MACE-MPA-0 (machine-learned potential) gives TiMnPtAl (F-43m) an incompressibility of 154 GPa.